{"formula": "gaseous GeHBr2⁻", "case": "singlet, anion of: dibromogermyl radical", "xc": "ωB97X-D3(BJ)", "zero-point vibrational energy [eV]": 0.231}
{"formula": "diamond cubic elemental silicon", "sg": "Fd-3m, cubic", "case": "Pt_Si–C_Si, charge 0, atom: Si with 3 Si at 2.36 to 2.39 Å and 1 Pt at 2.38 Å, 2.4 Å from the defect", "xc": "HSE06 ΔSCF on r²SCAN geometries", "remark": "such values missed their lab check; one k-point can split like atoms by about 0.3 eV; the frozen core may make Si's shifts 10 to 20% too large", "Si 2p core-level shift relative to the perfect crystal [eV]": 0.42}
{"formula": "α-cristobalite SiO2(101) with 4.9 single silanols per nm²", "case": "band of the O-H stretch of OH bonded to two Hf (one mode per cell) at the reacting site after the step Hf-O-H* + HfCl4 → Hf-O-HfCl3* + HCl (earlier: HfCl4 binds at O-H and loses Cl as HCl, then H2O replaces the grafted group's Cl with OH, releasing HCl (three times)), 1.6 nm² cell", "xc": "rev-vdW-DF2", "remark": "the product may have lower forms", "mean bond distance of the stretching bonds [Å]": 0.973}
{"formula": "amorphous Si3N4 with 4.3 NH2 and 4.3 NH per nm²", "case": "full inhibitor layer of CF3C2H4SH (bound by CF3C2H4SH + NH2* → C3H4SF3* + NH3), 1.16 nm² cell, 3.4 molecules per nm²", "xc": "r²SCAN+rVV10", "remark": "one patch of a glass that a learned potential made; the slab has a lower form; this layer may not form", "mean d(S-Si) of the bonds to the surface [Å]": 2.15, "mean Bader charge of the largest adsorbed fragment of a molecule [e]": -0.72, "change in cell dipole moment relative to the uninhibited surface, positive with the positive end outward [e Å]": -1.11}
{"formula": "H2SO4 attack on a Ge(OH)3-OSiH3 cluster representing oxidized SiGe with Ge–O bond rupture in aqueous medium", "case": "3 further explicit waters, etchant at 1 mol/L, its parts already together, associative path", "xc": "LC-ωPBE-D3(BJ)/SMD//B3LYP-D4", "remark": "this method missed its lab check", "ΔG(separated reactants → adduct IM3) at 25 °C [kJ/mol]": 34.4, "G_rel of the 4th TS (Ge–O bond-breaking step, 25 °C, separated reactants as reference) [kJ/mol]": 45.3, "Gibbs energy ΔG of the post-reactive complex relative to the reactants at infinite separation (25 °C) [kJ/mol]": 41.3}
{"formula": "oxygen vacancy in amorphous In–Ga–O (In:Ga = 1:1)", "case": "180-atom sample no. 7", "xc": "HSE06 + transition-state theory with r²SCAN prefactors", "remark": "a learned potential made the glass; not checked against measurements; corrected for the glass's own relaxation", "trap-limited defect diffusivity at 100 °C as log10(D in cm²/s), EF at the CBM, trapping in charge state 0": -19.6, "trap-limited defect diffusivity at 200 °C as log10(D in cm²/s), EF at the CBM, trapping in charge state 0": -16.1, "trap-limited defect diffusivity at 300 °C as log10(D in cm²/s), EF at the CBM, trapping in charge state 0": -13.8, "trap-limited defect diffusivity at 400 °C as log10(D in cm²/s), EF at the CBM, trapping in charge state 0": -12.2}
{"formula": "hawleyite (cadmium(II) sulfide)", "case": "Fe_Cd", "xc": "r²SCAN with HSE06 band edges", "remark": "such peaks were too low in GaN; this method missed its lab check on levels", "emission peak energy for radiative hole capture in charge state 0 [eV]": 0.91}
{"formula": "the aqueous equilibrium [Ni(H2O)6]²⁺ + HS⁻ ⇌ [Ni(HS)(H2O)5]⁺ + H2O", "case": "ligand, in any protonation state: sulfide", "xc": "ωB97M-V/SMD//B3LYP-D4 with 12 explicit outer waters", "remark": "this method missed its lab check; the method's mean absolute error on like measurements is 1.8 log units", "lg K for complex formation at 25 °C": 4.6, "standard free energy of reaction (ΔG°_r, 25 °C) [kJ/mol]": -26.1}
{"formula": "Si2N2O with an amorphous structure", "case": "reaction Si-N + H2O → Si-OH + H-N of one molecule with one Si-N bond, at one 1.75 Å bond picked as typical, with the attacked Si bonded to 4 N, and the leaving N to 3 Si at angles of 90° and 151° to the bond", "xc": "rev-vdW-DF2 on r²SCAN+rVV10 geometries", "remark": "barely checked against measurements; a learned potential made the glass; probably about 0.2 eV too low, to judge by coupled cluster on molecules", "transition state energy ETS (referenced to the free gas and pristine glass) [eV]": 2.60}
{"formula": "rock salt AlN with Mg on 8.33% of the cation sites and Si on 8.33% of the cation sites", "case": "stress-free, one quasi-random Al40Mg4Si4N48 cell", "xc": "HSE06 on r²SCAN+rVV10 geometries", "remark": "not checked against measurements", "VBM position with the wurtzite VBM as zero, anion-aligned [eV]": 0.50, "CBO with respect to the wurtzite phase (anion-aligned, positive if higher than in wurtzite) [eV]": 0.73}
{"formula": "the aqueous cleavage of the Si-C bond of Si(OH)2F-CH3 (a cluster model of a low-k organosilicate) by acid hydrolysis with H3O⁺", "case": "3 further explicit waters, etchant at 1 mol/L, associative path", "xc": "B3LYP-D4/C-PCM", "remark": "this method missed its lab check; probably too high, as the hydronium must stay beside the bond", "Gibbs free energy increase at 25 °C between the two points that define the ωB97M-V barrier [kJ/mol]": 206.3}
{"formula": "cluster of 5 Zn atoms on the bare AlN(10-10) surface", "case": "lowest form found, unreacted with the surface", "xc": "rev-vdW-DF2", "remark": "the same calculation in r2SCAN+rVV10 missed its lab check", "binding energy per atom relative to isolated adatoms (positive = bound) [eV]": 0.13, "formation energy per atom relative to the bulk metal [eV]": 0.23, "E_bind per atom, free-atom reference (positive = stable) [eV]": 0.88, "energy to split into supported clusters of 3 and 2 atoms [eV]": 0.60}
{"formula": "C2H2 adsorbed on Si-terminated NbSi2(10-12)", "xc": "detailed balance with unit sticking on r²SCAN+rVV10//rev-vdW-DF2", "remark": "the same calculation in rev-vdW-DF2 missed its lab check on binding energies", "desorption rate constant at 200 °C, log10(k/s⁻¹)": -13.6, "desorption rate constant at 300 °C, log10(k/s⁻¹)": -8.3, "desorption rate constant at 400 °C, log10(k/s⁻¹)": -4.5}
{"formula": "face-centered cubic cobalt metal", "case": "Ir_Co", "xc": "RPBE", "remark": "this method missed its lab check", "diagonal component of the isotropic elastic dipole tensor, P11 = P22 = P33 (positive for lattice expansion) [eV]": 5.3}
{"formula": "vapor-phase ligand metathesis of MoO2I2 with BH3 giving MoH(O)2I and BH2I", "xc": "ωB97X-D3(BJ)", "length of the newly formed Mo–H bond in the first product [Å]": 1.70, "MBO of the newly formed Mo–H bond in product 1": 0.93, "Hirshfeld partial charge on the Mo atom of the first product [e]": 0.79, "B-I distance (new bond, second product) [Å]": 2.10, "MBO of the newly formed B–I bond in product 2": 1.36, "Hirshfeld charge of the boron atom in the second product [e]": 0.12}
{"formula": "amorphous InGaZnO4 (cooled at 3 K/ps)", "case": "H atom (neighbours Zn at 1.83 Å (which has 4 O); nearest O at 2.16 and 2.39 Å) with the most spin in its sphere at interstitial H (charge 0; as H on metal; nearest metals Zn at 1.8 Å, Ga at 2.2 Å, Zn at 2.4 Å, Zn at 2.6 Å and Ga at 2.7 Å)", "xc": "r²SCAN", "remark": "a learned potential made the glass; this form is never the stable one in HSE06", "¹H isotropic hyperfine coupling constant [MHz]": 991, "¹H A-tensor principal value (smallest by absolute value) [MHz]": 987, "middle eigenvalue of the ¹H hyperfine matrix (ordered by magnitude) [MHz]": 991, "principal hyperfine parameter Aii of ¹H (largest in magnitude) [MHz]": 995}
{"formula": "gas-phase dissociation MoCp2Cl⁺ → MoCpCl⁺ + Cp", "xc": "ωB97M-V//ωB97X-D3(BJ)", "remark": "not checked against measurements; a ground state's spin is unsure", "0 K dissociation energy [eV]": 3.97}
{"formula": "amorphous InGaO_x (In/Ga = 3/1)", "case": "O atom (of a hydroxyl; neighbours In at 2.08 Å (which has 5 O), In at 2.19 Å (6 O); H at 0.970 Å; 0.97 Å from the defect) at interstitial H (charge +1; as a hydroxyl; nearest metals In at 2.6 Å, In at 2.6 Å, Ga at 2.8 Å, In at 2.8 Å and In at 3.2 Å), 1 eV broadening, energy scale calibrated to ZnO's measured peak", "xc": "LAK with a full core hole on r²SCAN geometries", "remark": "such values missed their lab check; a learned potential made the glass; includes a lasting rearrangement of the glass", "O K-edge absorption onset at a cross section of 0.25 Mb [eV]": 533.23, "spectral centroid Ec of the oxygen K-edge absorption in the range 528 to 548 eV [eV]": 538.99, "O K-edge XAS peak position (1st of 3 peaks) [eV]": 535.1, "position of the 2nd of 3 oxygen K-edge absorption peaks [eV]": 538.4, "O K-edge photoabsorption peak location (no. 3 of 3) [eV]": 544.2}
{"formula": "polar o-phase of Hf0.5Zr0.5O2 (Pca2₁)", "case": "(001) film at -1% biaxial strain, one quasi-random Hf16Zr16O64 cell, uniform polarization reversal with oxygen crossing the cation planes, through Pbcm", "xc": "r²SCAN+rVV10", "V/N_cation at the transition state [Å3]": 32.40, "theoretical Eg (at the transition state) [eV]": 4.66}
{"formula": "ClF3/NH-terminated TiN(111), NH filling the next N layer", "case": "coverage 1.08 per nm², reacted: split into F2Cl (on Ti) and F (on Ti), 1 Cl-F bond opened", "xc": "rev-vdW-DF2", "remark": "not checked against measurements; an idealized termination", "ΔE_ads, reactive, from the gas phase (exothermic < 0) [eV]": -5.42}
{"formula": "amorphous Ga-Zn oxide (Ga:Zn = 1:2)", "case": "O atom (bonded to 1 Ga and 3 Zn; 3.58 Å from the defect) at an O vacancy holding one H (charge +1; as H on metal; the missing O was bonded to 4 Zn; nearest metals Zn at 1.8 Å, Zn at 2.0 Å, Zn at 2.5 Å, Zn at 3.0 Å and Ga at 3.0 Å)", "xc": "r²SCAN", "remark": "such values missed their lab check; a learned potential made the glass", "C_Q(¹⁷O) [MHz]": -3.02, "asymmetry ηQ of the quadrupole coupling tensor": 0.70}
{"formula": "wurtzite GaN alloyed with Zn and Hf at 4.17% and 4.17% of the cation sites, respectively", "case": "stress-free, one quasi-random Ga44Zn2Hf2N48 cell, uniform polarization reversal through the layered hexagonal structure", "xc": "HSE06 on r²SCAN+rVV10 geometries", "theoretical Eg (at the transition state) [eV]": 2.65}
{"formula": "reaction [NbO(OH)3(H2O)2] + H2O2 ⇌ [NbO(O2)(OH)(H2O)3] + H2O in aqueous solution", "case": "ligand, in any protonation state: peroxide", "xc": "ωB97M-V/SMD//B3LYP-D4 with 12 explicit outer waters plus a DLPNO-CCSD(T) correction found without them", "remark": "not checked against measurements, and ωB97M-V/SMD's mean absolute error on binding constants is 1.8 log units", "log10(Keq) at T = 25 °C": 9.9}
{"formula": "a Si dangling bond (backed by three C) with added H near the interface of SiO2 on the polar faces of 4H-SiC (model 3)", "case": "0.7 Å into the 4H-SiC from interface 1, the Si face, (0001), of 4H-SiC against SiO2", "xc": "r²SCAN", "remark": "one site in one model; shallow levels aren't counted; a lower structure may be missing", "equilibrium defect charge for any Fermi-level position in the band gap of 4H-SiC [e]": 0.00}
{"formula": "orthorhombic titanium disilicide (TiSi2)", "sg": "Cmcm, orthorhombic", "case": "hydrogen interstitial migration, no tunneling, in the fastest direction, along [100], under 1 bar of H2, as if the solution stayed dilute and no compound formed", "xc": "PBEsol + harmonic transition-state theory on rescaled r²SCAN geometries and vibrations", "remark": "not checked against measurements", "log10 P (permeability in atoms/m/s, T = 100 °C)": 3.3, "log10 P (permeability in atoms/m/s, T = 400 °C)": 10.4, "log10 P (permeability in atoms/m/s, T = 800 °C)": 13.8}
{"formula": "Si at the Σ17 (410)[001] symmetric tilt grain boundary in fcc Cu", "case": "substituting for Cu, 3.79 solute atoms per nm²", "xc": "r²SCAN", "shortest Si–Cu interatomic distance [Å]": 2.27, "Bader charge qB of the Si impurity [e]": 0.20, "extra boundary-normal displacement of the grains compared with the clean boundary (positive = expansion) [Å]": 0.02}
{"formula": "bond-breaking step that turns adsorbed RhCl(PF3) into adsorbed Rh(PF3) plus chlorine adatom on Al/Rh-terminated RhAl(110)", "xc": "rev-vdW-DF2", "remark": "this method puts whole depositions too far uphill", "ΔrE for separately adsorbed species [eV]": 0.16}
{"formula": "layer of (100)-oriented o-Hf0.5Zr0.5O2 with an amorphous SiO2 underlayer", "case": "O atom (bonded to 1 Zr at 1.94 Å and 1 Hf at 1.94 Å with an angle of 117°; 0.4 Å into the orthorhombic Hf0.5Zr0.5O2 from the interface) in a stack", "xc": "HSE06 ΔSCF", "remark": "atoms' shifts narrowly missed their lab check; one small model of the interface; the alloy is an ordered stand-in", "O 1s binding energy minus its mean value inside the orthorhombic Hf0.5Zr0.5O2 [eV]": -0.77}
{"formula": "bare W(110) facet", "case": "reaction SiH3* → SiH2* + H* (further dissociation; following SiH4 → SiH3* + H*; the grafted Si is bonded to three W of the surface), 1.13 nm² cell", "xc": "rev-vdW-DF2//r²SCAN+rVV10", "remark": "not checked against measurements", "reaction energy ΔE [eV]": -0.37}
{"formula": "gas-phase dissociative ionization e⁻ + SiHEt2 → SiEt2⁺ + H + 2 e⁻", "xc": "PBE0-D3(BJ)//ωB97X-D3(BJ)", "remark": "not checked against measurements", "0 K thermochemical limit for the reaction [eV]": 10.18}
{"formula": "isolated system of one neutral rubidium atom and one neutral iridium atom", "case": "lowest electronic state found, relative to the separate atoms", "xc": "scalar-relativistic Hartree-Fock", "remark": "not checked against measurements; lacks spin-orbit coupling, which matters here", "V(r = 1.1 Å) [eV]": 147.7, "V(r = 1.2 Å) [eV]": 94.36, "V(r = 1.3 Å) [eV]": 60.97, "V(r = 1.4 Å) [eV]": 39.66, "V(r = 1.5 Å) [eV]": 25.94, "V(r = 1.6 Å) [eV]": 17.11}
{"formula": "Si–C acid hydrolysis by H3O⁺(aq) in SiC or SiCO modeled as a Si(CH2SiH3)2(OH)-CH2SiH3 cluster", "case": "3 further explicit waters, etchant at 1 mol/L, dissociative path", "xc": "LC-ωPBE-D3(BJ)/SMD//B3LYP-D4", "remark": "this method missed its lab check; probably too high, as the hydronium must stay beside the bond", "Gibbs free energy barrier at 25 °C (largest rise from the reactants or any preceding minimum) [kJ/mol]": 158.2, "log10 of the pseudo-first-order Eyring rate constant per bond in s⁻¹ at 25 °C and 1 mol/L etchant": -14.9}